DFT results

Crystal & Space group & Theory & Remark & Result \\
\hline
triclinic Y4Zr3O12 & No. 2 & r2SCAN shifted to the HSE06 gap & - & direct absorption onset at α = 1 μm⁻¹ 5.93 eV; calculated E_onset − E_g 0.07 eV; direct absorption onset at α = 10 μm⁻¹ 6.34 eV; coefficient of direct absorption for 589 nm light 0.00 per μm; limiting efficiency of a 0.5-micrometre-thick solar cell based on the direct absorption spectrum 0.0 % \\
EuAg2Si2 & I4/mmm & DFT-r2SCAN & - & real dielectric function ε_1(633 nm) 1.5; ε″(633 nm) 13 \\
Zr4Rh7Ge6 & Im-3m & DFT-r2SCAN & - & E_form -0.91 eV per atom \\
trigonal MnSn2I6 & No. 162 & r2SCAN+U+rVV10 & - & VBM-referenced center of mass of the occupied I 5p partial DOS -2.31 eV \\
trigonal Cs2NbF6 & No. 164 & GW (G0W0@r2SCAN) & - & calculated band gap 4.27 eV \\
Sc2Pd5Cu & Pbam & DFT-r2SCAN & - & interband contribution to ε_2 at 0.5 eV 5.0; interband contribution to ε_2 at 0.75 eV 6.2; interband contribution to ε_2 at 1 eV 2.6; interband contribution to ε_2 at 1.25 eV 6.0; interband contribution to ε_2 at 1.5 eV 18; interband contribution to ε_2 at 2 eV 32 \\
cubic CuMn4InSe8 & No. 216 & DFT-r2SCAN & - & E_form -0.71 eV per atom \\
hexagonal La3Mg2Pt3 & No. 193 & DFT-r2SCAN & - & Mg quadrupolar coupling magnitude 0.659 MHz; highest nuclear quadrupole resonance frequency of magnesium 0.198 MHz \\
hexagonal Nd5Zr3Ni16As12 & No. 189 & DFT-r2SCAN & 4f levels left out & calculated band gap 0.00 eV \\
Cs3Y2I9 & P63/mmc & r2SCAN+rVV10 & - & rate of change of the band gap with pressure -207 meV/GPa; calculated hydrostatic deformation potential of the gap (dE_g/dlnV) 2.56 eV; calculated hydrostatic deformation potential of the lowest direct gap (dE/d ln V) 2.56 eV; bulk modulus under hydrostatic loading 12.4 GPa \\
cubic PbMnF6 & No. 225 & r2SCAN+U & - & unsigned on-site spin magnetic moment (Mn, w/ SOC) 2.54 μ_B \\
orthorhombic Ba2AgGaSe5 & No. 36 & r2SCAN+rVV10 shifted to the HSE06 gap & - & calculated E_onset − E_g 0.90 eV; direct absorption onset at α = 10 μm⁻¹ 2.83 eV; coefficient of direct absorption for 589 nm light 1.8 per μm; limiting efficiency of a 0.5-micrometre-thick solar cell based on the direct absorption spectrum 17.4 % \\